Computed values

Compound; System; Theory; Remark; Surface-normal component of the infrared intensity per cell [km/mol]
(2×1)-reconstructed Si(100) surface with each dimer capped by one NH2 and one H and all NH2 on the same side of the row; "band of the skeletal bend at N bonded to two C and Hf (mixed with the skeletal bend at Hf bonded to five N; 3 modes per cell) at the reacting site after the step N-H* + Hf(NEtMe)4 → N-Hf(NEtMe)3* + HNEtMe, cell area 1.2 nm²"; PBEsol; "not checked against measurements; the product may have lower forms"; 14